Compound	Symmetry	System	Method	max. atomic spin moment m_s [μB]
monoclinic Mg2Mn2S3Te	Cm	parallel spin configuration	HSE06	4.516
monoclinic Na2Li2RhO4	C2/m	-	HSE06	0.630